Relaxed structures from a DFT study of an O vacancy holding one H in amorphous In-Hf oxide (In:Hf = 5:1)

They can include metastable forms and reference structures, such as a clean host or a free molecule. Learned potentials proposed many of the starting structures, and made any amorphous part.

A periodic cell (HHf10In50O94, charge +1), relaxed in r2SCAN:
155
Lattice="12.6403 0 0 0 12.6403 0 0 0 12.6403" pbc="T T T"
O 3.659 9.431 0.016
O 4.683 12.292 0.023
O 0.014 4.249 0.129
In 3.512 6.928 0.098
O 11.97 9.52 0.086
O 2.94 4.815 0.215
O 5.478 5.93 0.238
O 8.017 5.954 0.226
In 1.416 9.514 0.165
O 9.193 9.002 0.397
O 1.811 11.683 0.4
In 12.577 0.071 0.612
Hf 7.42 9.937 0.723
In 0.089 6.439 0.774
In 9.577 7.072 1.144
In 10.549 10.381 1.296
O 6.97 0.996 1.485
In 8.827 2.341 1.585
O 6.89 8.122 1.587
In 3.979 10.963 1.581
O 11.976 1.688 1.699
O 10.35 4.007 1.779
Hf 6.75 5.685 1.914
O 6.15 10.909 1.988
O 2.015 2.86 2.125
O 5.013 4.151 2.077
O 8.697 10.996 2.096
O 3.442 6.879 2.199
O 11.381 7.458 2.218
O 1.521 9.44 2.234
In 12.516 3.608 2.271
O 7.616 3.863 2.449
O 11.846 11.614 2.371
In 2.908 4.844 2.539
O 0.829 5.443 2.456
O 8.653 6.245 2.906
O 9.3 0.984 3.097
Hf 7.392 12.195 3.102
O 3.123 12.093 3.169
In 5.861 8.561 3.3
O 4.155 9.584 3.25
In 11.473 0.885 3.529
In 6.007 2.996 3.515
In 1 11.017 3.475
In 2.417 1.444 3.613
In 2.556 8.188 3.567
O 6.101 6.483 3.666
In 9.753 4.466 3.754
O 0.777 0.311 4.203
O 11.616 3.127 4.214
Hf 11.606 7.8 4.212
O 7.009 1.327 4.311
O 9.781 8.82 4.375
O 4.302 2.056 4.483
O 0.899 7.314 4.576
O 12.15 9.856 4.577
O 5.88 11.598 4.57
O 2.922 4.775 4.704
In 8.435 7.271 4.743
O 10.485 6.114 4.904
O 8.381 11.6 4.933
O 2.153 9.883 5.003
In 10.306 10.818 5.023
In 3.894 11.002 4.97
O 6.879 8.648 5.106
O 8.71 3.349 5.157
In 8.966 1.245 5.331
O 5.672 4.203 5.288
O 10.817 0.264 5.392
O 3.764 7.476 5.368
O 1.837 2.423 5.524
In 5.419 6.265 5.689
In 5.609 0.742 5.771
Hf 3.76 3.45 6.031
In 2.021 6.192 5.991
In 12.5 3.084 6.136
In 7.034 10.418 6.249
O 7.527 6.066 6.367
O 11.615 7.937 6.414
In 0.627 9.54 6.441
In 7.379 3.911 6.612
O 3.831 12.577 6.562
O 4.875 10.182 6.767
In 1.932 0.816 7.021
O 0.595 4.978 7.029
In 11.214 5.951 6.981
O 6.017 2.344 7.069
O 10.764 3.934 7.11
O 10.698 10.744 7.065
O 1.428 11.426 7.188
O 3.943 5.148 7.26
O 1.819 7.824 7.336
In 3.838 8.525 7.261
O 6.629 12.223 7.375
O 9.062 1.193 7.465
O 0.074 1.679 7.734
O 3.205 2.462 7.67
O 8.171 9.23 7.736
O 5.412 7.216 7.836
In 10.466 8.901 7.931
O 9.718 6.793 8.214
In 10.546 12.461 8.173
In 7.555 7.168 8.253
In 4.812 11.751 8.438
O 0.091 9.352 8.462
In 7.168 1.284 8.556
O 7.92 3.383 8.652
In 10.043 3.204 8.877
In 0.794 4.813 9.237
Hf 4.409 5.871 9.207
O 3.182 8.888 9.246
In 1.492 11.114 9.203
O 12.314 6.603 9.45
Hf 1.259 7.983 9.44
O 2.075 0.639 9.49
O 2.418 6.166 9.506
O 5.906 10.257 9.484
In 3.714 2.347 9.639
O 5.323 0.858 9.74
O 10.625 1.352 9.727
O 6.569 5.796 9.729
O 12.271 12.072 9.673
Hf 0.152 1.6 9.812
O 9.372 11.454 9.763
In 7.956 9.934 9.851
O 11.864 3.537 10.012
O 10.438 8.921 10.011
O 1.719 3.171 10.1
O 4.634 4.164 10.225
O 8.138 7.833 10.235
O 3.49 11.235 10.172
H 7.816 1.169 10.347
In 10.235 6.838 10.331
O 9.445 4.697 10.485
In 7.418 4.109 10.579
Hf 4.504 9.476 10.748
O 1.054 9.675 10.709
O 4.58 7.358 10.821
In 11.536 10.411 10.85
In 9.399 0.366 11.242
In 2.872 0.11 11.57
In 6.709 7.111 11.584
O 0.755 1.313 11.788
O 6.399 9.258 11.752
O 3.587 2.1 11.892
O 6.521 2.809 11.943
In 10.708 4.026 12.077
O 7.602 11.833 12.051
Hf 6.299 0.683 12.246
O 1.509 7.412 12.241
O 9.469 2.265 12.265
In 1.734 3.167 12.318
O 10.89 6.279 12.277
O 10.828 11.92 12.317
In 4.777 3.874 12.492

A periodic cell (HHf10In50O94, charge +1), relaxed in HSE06:
155
Lattice="12.6403 0 0 0 12.6403 0 0 0 12.6403" pbc="T T T"
O 3.654 9.472 0.009
O 4.654 12.325 0.043
O 0.001 4.246 0.14
In 3.513 6.91 0.122
In 1.412 9.524 0.148
O 11.971 9.555 0.089
O 2.938 4.805 0.216
O 5.487 5.922 0.247
O 8.015 6.008 0.259
O 1.752 11.7 0.319
O 9.194 9.009 0.436
In 12.561 0.093 0.588
Hf 7.407 9.934 0.748
In 0.082 6.416 0.801
In 9.588 7.085 1.162
In 10.534 10.424 1.274
O 6.941 1.044 1.53
In 8.841 2.353 1.61
O 6.868 8.158 1.624
In 3.995 10.96 1.587
O 11.981 1.681 1.714
O 10.356 3.995 1.813
Hf 6.762 5.677 1.924
O 6.147 10.958 1.969
O 5.002 4.135 2.072
O 8.688 11.007 2.093
O 2.021 2.858 2.156
O 3.44 6.866 2.217
O 11.387 7.435 2.236
O 1.57 9.488 2.214
In 12.531 3.586 2.28
O 11.848 11.617 2.35
O 7.602 3.857 2.444
In 2.905 4.831 2.549
O 0.832 5.414 2.462
O 8.661 6.241 2.923
O 9.299 0.984 3.095
Hf 7.393 12.204 3.112
O 3.13 12.093 3.151
In 5.841 8.521 3.34
O 4.174 9.583 3.252
In 11.479 0.87 3.524
In 5.999 2.97 3.491
In 2.559 8.21 3.546
In 0.99 11.021 3.461
In 2.425 1.434 3.613
O 6.111 6.465 3.684
In 9.79 4.466 3.776
O 0.785 0.307 4.175
O 11.644 3.122 4.23
Hf 11.604 7.8 4.23
O 7.018 1.332 4.329
O 9.788 8.805 4.407
O 4.308 2.044 4.479
O 0.916 7.336 4.555
O 12.148 9.863 4.59
O 5.876 11.608 4.568
O 2.933 4.777 4.716
In 8.43 7.265 4.745
O 10.494 6.108 4.918
O 8.373 11.581 4.932
O 2.158 9.904 4.979
In 10.295 10.805 5.043
In 3.898 11.012 4.957
O 6.902 8.654 5.101
O 8.754 3.34 5.166
In 8.977 1.233 5.325
O 5.681 4.178 5.27
O 10.807 0.234 5.354
O 3.79 7.47 5.365
O 1.854 2.41 5.526
In 5.409 6.224 5.699
In 5.613 0.736 5.772
Hf 3.768 3.437 6.026
In 2.023 6.208 5.959
In 12.527 3.093 6.14
In 7.028 10.415 6.245
O 7.519 6.054 6.37
O 11.629 7.923 6.419
In 0.659 9.558 6.419
O 3.836 12.572 6.549
In 7.389 3.894 6.58
O 4.872 10.18 6.75
In 1.948 0.82 7.027
O 0.609 4.995 7.009
In 11.215 5.948 6.985
O 6.042 2.335 7.051
O 10.803 3.938 7.141
O 10.635 10.741 7.086
O 1.444 11.44 7.201
O 3.986 5.131 7.26
O 1.847 7.838 7.299
In 3.872 8.516 7.252
O 9.043 1.152 7.447
O 6.619 12.209 7.371
O 0.117 1.71 7.734
O 3.223 2.448 7.669
O 8.156 9.211 7.738
O 5.421 7.209 7.85
In 10.482 8.888 7.927
O 9.726 6.79 8.221
In 10.472 12.425 8.222
In 7.563 7.154 8.255
O 0.108 9.362 8.415
In 4.809 11.748 8.43
In 7.159 1.277 8.536
O 7.936 3.387 8.622
In 10.046 3.214 8.887
In 0.787 4.812 9.212
Hf 4.409 5.878 9.212
O 3.203 8.855 9.234
In 1.468 11.122 9.207
O 12.322 6.599 9.433
Hf 1.268 7.983 9.377
O 2.052 0.633 9.529
O 2.411 6.162 9.481
O 5.892 10.256 9.485
In 3.71 2.357 9.637
O 5.295 0.866 9.684
O 10.605 1.351 9.716
O 6.57 5.798 9.75
O 12.241 12.057 9.671
Hf 0.139 1.601 9.807
In 7.927 9.914 9.826
O 9.321 11.441 9.796
O 11.858 3.542 10.012
O 10.475 8.908 9.996
O 1.712 3.186 10.077
O 3.478 11.223 10.146
O 4.626 4.169 10.222
O 8.145 7.83 10.233
H 7.815 1.201 10.315
In 10.245 6.837 10.334
In 7.403 4.087 10.538
O 9.428 4.68 10.505
Hf 4.495 9.47 10.745
O 1.049 9.637 10.68
O 4.572 7.352 10.855
In 11.536 10.401 10.86
In 9.376 0.375 11.253
In 2.88 0.108 11.554
In 6.713 7.111 11.589
O 0.697 1.373 11.786
O 6.411 9.259 11.752
O 3.564 2.111 11.873
O 6.505 2.818 11.923
In 10.706 4.021 12.082
O 7.598 11.899 12.083
Hf 6.285 0.71 12.309
O 9.477 2.26 12.296
In 1.72 3.189 12.277
O 10.884 6.277 12.282
O 1.517 7.413 12.34
O 10.819 11.933 12.3
In 4.77 3.881 12.491

A periodic cell (HHf10In50O94, net moment 1 μB), relaxed in r2SCAN:
155
Lattice="12.6403 0 0 0 12.6403 0 0 0 12.6403" pbc="T T T"
In 4.8 3.892 0.035
O 1.588 11.747 0.033
O 0.066 4.323 0.079
O 3.607 9.398 0.066
O 4.484 12.177 0.062
In 3.578 6.983 0.242
O 2.962 4.893 0.369
O 5.562 5.882 0.393
O 8.092 6.033 0.385
In 12.487 0.238 0.463
O 9.117 8.906 0.661
In 0.127 6.433 0.825
In 9.744 6.966 1.24
Hf 7.269 9.553 1.188
In 10.435 10.5 1.21
O 6.851 0.829 1.366
In 8.509 2.16 1.456
O 11.843 1.851 1.569
In 3.847 10.915 1.638
O 10.583 4.555 1.745
Hf 6.808 5.666 2.019
O 6.633 7.909 2.013
O 6.016 10.903 1.998
O 1.614 9.777 2.069
In 12.619 3.66 2.223
O 5.013 4.139 2.244
O 8.596 10.903 2.23
O 11.787 11.751 2.219
O 2.03 2.925 2.311
O 11.474 7.542 2.29
O 7.64 3.818 2.375
O 3.546 6.995 2.404
O 0.919 5.515 2.53
In 2.953 4.857 2.613
O 9.2 0.982 3.037
O 8.678 6.264 3.022
Hf 7.2 12.179 3.074
O 3.041 12.155 3.193
O 4.037 9.602 3.346
In 11.345 0.981 3.381
In 0.871 11.211 3.394
In 2.28 8.386 3.452
In 5.237 7.997 3.619
In 2.434 1.501 3.729
In 9.847 4.514 3.706
In 6.082 3.155 3.758
O 6.159 6.113 3.969
O 0.66 0.503 4.099
O 6.837 1.285 4.115
O 11.597 3.146 4.129
Hf 11.466 7.806 4.276
O 11.952 9.916 4.325
O 0.829 7.46 4.582
O 9.627 8.721 4.632
O 5.751 11.617 4.649
O 4.291 2.11 4.656
O 3.032 4.847 4.755
In 8.165 7.251 4.793
O 8.672 3.364 4.937
In 10.095 10.801 4.872
O 10.627 6.075 4.968
O 1.922 10.044 4.97
In 3.778 11.003 4.99
O 8.222 11.629 4.979
O 6.622 8.604 5.092
O 10.753 0.194 5.213
In 8.8 1.22 5.296
O 3.781 7.49 5.365
O 1.817 2.507 5.676
O 5.71 4.03 5.699
In 5.548 0.751 5.842
In 1.928 6.228 5.816
In 5.347 6.133 6.046
In 12.375 3.14 6.066
Hf 3.703 3.503 6.15
In 6.836 10.363 6.232
In 0.284 9.878 6.304
O 7.506 6.069 6.497
O 11.691 8.066 6.516
O 3.702 12.487 6.572
O 7.08 1.905 6.651
In 7.721 3.944 6.656
O 0.596 4.921 6.856
O 4.713 10.166 6.859
O 10.871 10.641 6.889
In 1.977 0.922 7.125
O 10.669 4.031 7.109
In 11.27 6.046 7.081
O 0.717 11.849 7.085
O 9.53 1.018 7.347
In 3.597 8.559 7.303
O 6.516 12.141 7.499
In 11.31 12.621 7.483
O 4.011 4.983 7.558
O 8.03 9.24 7.645
O 12.634 1.77 7.678
O 3.657 2.205 7.657
O 2.218 6.993 7.688
In 10.114 8.952 7.797
O 5.322 7.297 7.886
O 1.511 9.377 7.92
O 9.628 6.843 8.174
In 7.49 7.271 8.341
In 7.766 1.013 8.426
O 8.168 3.359 8.624
In 4.771 11.72 8.566
H 5.843 2.702 9.035
In 0.979 4.793 9.006
In 10.205 3.446 9.05
O 12.345 6.495 9.095
In 1.398 11.133 9.1
O 1.997 0.561 9.37
Hf 4.212 6.172 9.359
Hf 1.276 7.85 9.392
O 3.377 8.361 9.482
O 11.094 8.77 9.614
O 5.858 10.185 9.617
O 12.199 12.1 9.596
In 3.981 2.523 9.674
O 6.585 5.883 9.725
Hf 0.134 1.645 9.81
O 10.685 1.547 9.858
O 1.927 3.134 9.862
O 12.122 3.628 9.912
O 9.463 11.175 9.931
In 6.815 3.868 10.139
O 2.277 6.085 10.077
O 3.345 11.001 10.053
O 4.928 0.617 10.174
In 10.333 6.887 10.261
O 8.274 7.992 10.312
In 7.776 10.122 10.336
O 4.577 4.448 10.481
O 9.589 4.861 10.53
O 0.931 9.561 10.501
In 11.335 10.484 10.746
Hf 4.484 9.401 10.858
In 9.388 0.467 11.071
O 4.797 7.344 11.107
In 2.907 0.146 11.393
O 7.482 12.186 11.518
In 6.883 6.987 11.602
O 0.762 1.518 11.719
O 3.57 2.198 11.944
O 6.436 2.737 11.91
In 1.78 3.402 12.033
O 6.486 9.273 12
Hf 6.007 0.678 12.111
In 10.622 4.163 12.227
O 11.014 6.46 12.243
O 9.439 2.34 12.296
O 10.701 12.05 12.303
O 1.569 7.513 12.497
In 1.285 9.613 12.629
O 11.828 9.616 12.602

A periodic cell (HHf10In50O94, net moment 1 μB), relaxed in HSE06:
155
Lattice="12.6403 0 0 0 12.6403 0 0 0 12.6403" pbc="T T T"
In 4.778 3.905 0.022
O 0.043 4.319 0.084
O 3.603 9.414 0.053
O 4.463 12.195 0.08
In 3.571 6.98 0.251
O 2.947 4.893 0.358
O 5.565 5.87 0.397
O 8.091 6.061 0.41
In 12.48 0.236 0.455
O 9.123 8.921 0.691
In 0.118 6.418 0.838
Hf 7.266 9.554 1.199
In 10.422 10.534 1.19
In 9.736 6.993 1.267
O 6.836 0.857 1.382
In 8.499 2.174 1.499
O 11.882 1.828 1.598
In 3.856 10.917 1.641
O 10.575 4.509 1.784
Hf 6.81 5.669 2.033
O 6.63 7.913 2.027
O 1.625 9.809 2.048
O 6.017 10.909 1.999
In 12.617 3.644 2.236
O 4.978 4.136 2.236
O 8.584 10.925 2.204
O 11.786 11.743 2.211
O 2.029 2.924 2.331
O 11.473 7.527 2.304
O 7.593 3.811 2.396
O 3.534 6.998 2.402
O 0.91 5.491 2.523
In 2.937 4.856 2.608
O 9.208 0.987 3.047
O 8.691 6.249 3.052
Hf 7.199 12.185 3.077
O 3.053 12.16 3.191
O 4.037 9.604 3.345
In 11.356 0.967 3.389
In 2.281 8.411 3.416
In 0.862 11.204 3.388
In 5.228 8 3.628
In 2.423 1.491 3.728
In 6.02 3.123 3.724
In 9.894 4.52 3.753
O 6.154 6.128 3.97
O 0.667 0.48 4.087
O 6.843 1.295 4.118
O 11.631 3.129 4.153
Hf 11.488 7.799 4.288
O 11.957 9.914 4.338
O 0.865 7.471 4.56
O 4.28 2.086 4.667
O 9.643 8.696 4.652
O 5.75 11.63 4.651
O 3.025 4.836 4.752
In 8.142 7.27 4.784
In 10.096 10.777 4.896
O 8.751 3.348 4.974
O 10.712 6.053 4.979
O 1.928 10.061 4.952
In 3.779 11.02 4.985
O 8.226 11.611 4.968
O 6.635 8.64 5.052
O 10.752 0.161 5.198
In 8.816 1.212 5.287
O 3.824 7.476 5.363
O 1.82 2.486 5.676
O 5.709 4.01 5.666
In 5.564 0.742 5.843
In 1.947 6.237 5.792
In 5.356 6.108 6.042
In 12.4 3.155 6.087
Hf 3.694 3.494 6.143
In 6.839 10.362 6.23
In 0.308 9.882 6.3
O 7.513 6.058 6.478
O 11.721 8.063 6.524
O 7.089 1.89 6.648
In 7.706 3.926 6.625
O 3.722 12.497 6.594
O 4.722 10.173 6.841
O 0.642 4.929 6.867
O 10.885 10.624 6.895
In 1.98 0.914 7.135
O 10.727 4.044 7.139
In 11.3 6.049 7.095
O 0.728 11.845 7.087
O 9.536 0.977 7.327
In 3.65 8.551 7.284
O 4.044 4.991 7.533
O 6.521 12.131 7.502
In 11.327 12.61 7.451
O 2.248 7.023 7.639
O 8.043 9.202 7.605
O 12.634 1.747 7.665
O 3.604 2.237 7.678
In 10.119 8.931 7.782
O 5.357 7.285 7.877
O 1.543 9.398 7.903
O 9.648 6.834 8.18
In 7.512 7.242 8.338
In 7.79 0.992 8.406
O 8.166 3.404 8.6
In 4.781 11.72 8.571
H 5.82 2.648 8.995
In 0.979 4.799 9.013
In 10.194 3.471 9.059
O 12.368 6.529 9.094
In 1.385 11.129 9.108
Hf 4.241 6.171 9.345
Hf 1.327 7.853 9.341
O 1.971 0.552 9.387
O 3.423 8.35 9.455
O 10.993 8.793 9.641
O 5.866 10.201 9.63
O 12.175 12.087 9.573
In 3.93 2.512 9.69
O 6.579 5.861 9.732
Hf 0.112 1.651 9.806
O 10.658 1.572 9.88
O 1.907 3.142 9.892
O 12.128 3.626 9.851
O 2.296 6.093 10.032
O 3.347 10.989 10.031
O 9.418 11.195 9.987
In 6.742 3.826 10.075
O 4.876 0.624 10.181
In 10.353 6.892 10.275
O 8.235 7.972 10.306
In 7.773 10.097 10.347
O 4.561 4.43 10.454
O 9.654 4.881 10.547
O 0.934 9.524 10.476
In 11.302 10.508 10.734
Hf 4.489 9.398 10.856
In 9.371 0.502 11.101
O 4.791 7.339 11.125
In 2.912 0.13 11.384
O 7.463 12.272 11.511
In 6.875 6.96 11.603
O 0.711 1.537 11.719
O 6.398 2.758 11.886
O 3.545 2.2 11.961
O 6.495 9.281 12.006
Hf 5.982 0.713 12.132
In 1.755 3.386 12.051
O 9.423 2.363 12.347
In 10.592 4.178 12.276
O 11 6.474 12.281
O 10.688 12.081 12.308
O 1.567 7.519 12.566
In 1.27 9.614 12.608
O 11.82 9.668 12.578
O 1.55 11.745 12.605

A periodic cell (HHf10In50O94, charge -1), relaxed in r2SCAN:
155
Lattice="12.6403 0 0 0 12.6403 0 0 0 12.6403" pbc="T T T"
O 3.695 9.515 0.024
O 12.606 4.296 0.112
In 3.506 6.878 0.08
O 12.006 9.56 0.129
O 4.726 12.31 0.086
O 2.909 4.801 0.199
In 1.453 9.571 0.172
O 5.469 5.882 0.262
O 8.044 5.979 0.305
O 1.744 11.764 0.312
O 9.271 9.021 0.408
In 12.524 0.124 0.584
In 0.089 6.464 0.742
Hf 7.499 9.923 0.712
In 9.585 7.088 1.175
In 10.595 10.393 1.379
O 6.932 8.091 1.554
In 4.05 10.97 1.608
O 7.006 0.997 1.692
In 8.895 2.363 1.697
O 12.107 1.676 1.838
O 10.379 4.025 1.812
Hf 6.747 5.695 1.918
O 2.024 2.89 2.14
O 4.971 4.121 2.079
O 6.209 10.84 2.059
O 3.398 6.888 2.169
O 11.409 7.503 2.217
O 1.543 9.465 2.244
O 8.749 10.903 2.248
In 12.532 3.644 2.271
O 7.595 3.867 2.436
O 0.834 5.48 2.437
O 11.914 11.662 2.421
In 2.92 4.851 2.551
O 8.665 6.272 2.955
O 3.109 12.102 3.133
O 9.371 0.949 3.16
In 5.95 8.688 3.236
Hf 7.454 12.156 3.201
O 4.169 9.593 3.261
In 5.997 2.92 3.437
In 1.055 11.041 3.506
In 11.558 0.91 3.641
In 2.435 1.466 3.586
O 6.03 6.589 3.583
In 2.594 8.195 3.569
In 9.834 4.554 3.763
O 11.68 3.156 4.227
Hf 11.681 7.851 4.205
O 9.865 8.891 4.347
O 0.88 0.294 4.431
O 7.048 1.346 4.394
O 4.316 2.036 4.466
O 0.957 7.336 4.604
O 12.204 9.912 4.622
O 5.908 11.627 4.599
O 2.992 4.826 4.708
In 8.473 7.413 4.716
O 10.595 6.177 4.869
O 8.787 3.363 5.046
O 6.941 8.812 5.026
O 2.193 9.892 5.011
In 3.944 10.979 4.981
O 8.421 11.65 5.049
In 10.352 10.857 5.08
O 5.659 4.25 5.177
In 9 1.29 5.37
O 3.79 7.518 5.41
O 10.85 0.306 5.481
O 1.863 2.524 5.452
In 5.447 6.308 5.586
In 5.613 0.771 5.816
In 2.089 6.203 6.032
Hf 3.793 3.442 6.056
O 7.54 6.192 6.147
In 12.559 3.138 6.154
In 7.379 3.958 6.388
O 11.655 7.989 6.399
In 7.087 10.447 6.355
In 0.695 9.51 6.474
O 3.807 12.546 6.481
In 1.844 0.755 6.774
O 4.918 10.173 6.802
In 11.248 5.975 6.925
O 5.92 2.49 7.029
O 10.833 3.954 7.033
O 0.619 5.05 7.052
O 10.631 10.804 7.131
O 1.452 11.395 7.229
O 3.837 5.098 7.31
In 3.943 8.479 7.336
O 1.871 7.848 7.377
O 6.621 12.327 7.435
O 8.975 1.424 7.511
O 3.148 2.333 7.598
O 0.12 1.669 7.694
O 8.208 9.19 7.715
O 5.466 7.073 7.836
In 10.479 8.922 7.942
O 8.159 4.474 8.185
O 9.841 6.837 8.198
In 10.36 12.507 8.236
In 7.655 6.708 8.269
In 4.789 11.726 8.432
O 0.068 9.344 8.488
In 6.978 1.47 8.675
In 9.911 3.298 8.761
In 0.741 4.862 9.25
Hf 4.374 5.822 9.245
In 1.415 11.192 9.25
O 3.24 8.832 9.288
Hf 1.283 8.012 9.483
O 5.925 10.239 9.479
In 3.55 2.307 9.599
O 2.39 6.175 9.564
O 12.332 6.672 9.57
O 1.963 0.619 9.693
O 5.105 0.822 9.658
O 10.507 1.42 9.725
O 12.147 12.086 9.683
Hf 0.04 1.633 9.794
In 7.98 9.776 9.802
O 9.218 11.489 9.78
O 11.774 3.596 9.896
O 6.434 5.673 9.893
O 10.331 8.974 10.047
O 1.621 3.182 10.06
In 7.31 3.8 10.237
O 4.469 4.093 10.22
O 8.143 7.644 10.159
O 3.489 11.174 10.157
In 10.224 6.82 10.342
O 9.351 4.655 10.522
O 1.045 9.712 10.72
H 7.589 0.914 10.81
Hf 4.56 9.451 10.762
O 4.574 7.345 10.874
In 11.495 10.414 10.898
In 9.335 0.371 11.283
In 2.995 0.062 11.557
In 6.74 6.995 11.588
O 6.51 9.186 11.713
O 0.38 1.523 11.795
O 3.438 2.09 11.911
In 10.664 4.002 12.027
O 6.428 2.696 12.067
O 1.523 7.464 12.235
In 1.656 3.177 12.278
O 10.875 6.303 12.286
O 7.668 11.73 12.323
Hf 6.416 0.667 12.447
O 9.552 2.197 12.401
O 10.774 11.906 12.361
In 4.741 3.821 12.482

A periodic cell (HHf10In50O94, charge -1), relaxed in HSE06:
155
Lattice="12.6403 0 0 0 12.6403 0 0 0 12.6403" pbc="T T T"
O 3.682 9.554 0.02
O 12.595 4.288 0.111
In 3.499 6.843 0.112
O 12 9.589 0.114
O 4.7 12.33 0.105
O 2.904 4.776 0.211
In 1.442 9.569 0.16
O 5.473 5.871 0.276
O 8.039 6.014 0.317
O 1.692 11.767 0.252
O 9.263 9.012 0.435
In 12.508 0.136 0.562
Hf 7.484 9.914 0.723
In 0.076 6.437 0.768
In 9.598 7.084 1.182
In 10.572 10.425 1.339
O 6.916 8.1 1.586
In 4.063 10.966 1.622
O 6.998 1.005 1.696
In 8.908 2.395 1.699
O 12.028 1.681 1.792
O 10.378 4.035 1.853
Hf 6.755 5.709 1.929
O 4.939 4.103 2.093
O 6.205 10.847 2.063
O 2.004 2.869 2.181
O 3.385 6.862 2.195
O 11.409 7.48 2.232
O 1.579 9.499 2.228
O 8.741 10.91 2.236
In 12.529 3.613 2.266
O 7.566 3.865 2.411
O 0.822 5.44 2.439
O 11.9 11.653 2.38
In 2.898 4.827 2.571
O 8.677 6.269 2.971
O 9.351 0.963 3.141
O 3.135 12.101 3.137
Hf 7.458 12.167 3.195
In 5.943 8.679 3.264
O 4.178 9.588 3.274
In 5.992 2.919 3.432
In 1.041 11.046 3.481
In 11.544 0.896 3.597
In 2.446 1.452 3.611
O 6.046 6.588 3.61
In 2.593 8.212 3.556
In 9.878 4.56 3.793
O 11.705 3.142 4.235
Hf 11.678 7.853 4.223
O 0.85 0.302 4.313
O 7.048 1.354 4.395
O 9.866 8.877 4.397
O 4.325 2.037 4.476
O 0.969 7.349 4.587
O 12.2 9.92 4.622
O 5.907 11.633 4.607
O 2.969 4.805 4.728
In 8.46 7.409 4.719
O 10.611 6.173 4.893
O 8.805 3.365 5.042
O 6.96 8.826 5.021
O 2.19 9.918 4.995
In 3.941 10.996 4.982
O 8.422 11.648 5.037
In 10.348 10.857 5.092
O 5.665 4.247 5.176
O 10.838 0.293 5.423
In 9.008 1.289 5.351
O 3.808 7.51 5.418
O 1.884 2.469 5.497
In 5.443 6.289 5.601
In 5.624 0.769 5.814
In 2.092 6.218 6.016
In 12.579 3.13 6.149
Hf 3.806 3.441 6.061
O 7.529 6.196 6.16
In 7.084 10.463 6.336
In 7.39 3.955 6.368
O 11.673 7.988 6.41
In 0.711 9.547 6.457
O 3.829 12.553 6.497
O 4.919 10.176 6.8
In 1.906 0.788 6.895
In 11.261 5.983 6.942
O 5.949 2.487 7.007
O 0.635 5.054 7.035
O 10.871 3.964 7.055
O 10.644 10.823 7.137
O 1.474 11.424 7.243
O 3.876 5.109 7.301
O 1.894 7.871 7.344
In 3.975 8.474 7.334
O 6.622 12.33 7.437
O 8.984 1.408 7.489
O 3.193 2.365 7.637
O 0.142 1.696 7.702
O 8.232 9.256 7.699
O 5.482 7.076 7.87
In 10.475 8.932 7.919
O 8.164 4.455 8.167
O 9.836 6.847 8.192
In 7.662 6.649 8.291
In 10.307 12.489 8.262
In 4.807 11.72 8.44
O 0.09 9.364 8.451
In 6.967 1.484 8.655
In 9.914 3.291 8.746
In 0.737 4.852 9.225
Hf 4.373 5.826 9.257
O 3.26 8.805 9.279
In 1.405 11.183 9.255
Hf 1.29 8.008 9.417
O 2.379 6.168 9.533
O 12.334 6.663 9.527
O 5.917 10.235 9.498
O 5.107 0.825 9.638
In 3.564 2.317 9.634
O 1.958 0.615 9.678
O 10.5 1.415 9.713
O 12.143 12.074 9.692
Hf 0.034 1.626 9.791
In 7.963 9.774 9.766
O 9.187 11.489 9.797
O 11.77 3.593 9.898
O 6.445 5.65 9.912
O 1.614 3.187 10.049
O 10.355 8.975 10.018
O 8.136 7.651 10.142
O 3.483 11.169 10.143
In 7.317 3.775 10.248
O 4.454 4.108 10.243
In 10.235 6.838 10.331
O 9.349 4.647 10.507
O 1.048 9.668 10.697
Hf 4.548 9.437 10.773
H 7.601 0.94 10.854
O 4.554 7.327 10.907
In 11.5 10.409 10.891
In 9.321 0.385 11.291
In 2.988 0.049 11.552
In 6.737 6.988 11.587
O 6.49 9.157 11.729
O 0.374 1.538 11.786
O 3.414 2.083 11.898
In 10.682 3.993 11.982
O 6.4 2.689 12.061
In 1.645 3.189 12.244
O 10.873 6.304 12.274
O 1.526 7.451 12.33
O 7.637 11.719 12.329
O 10.762 11.918 12.334
O 9.55 2.226 12.402
Hf 6.405 0.661 12.469
In 4.736 3.815 12.507
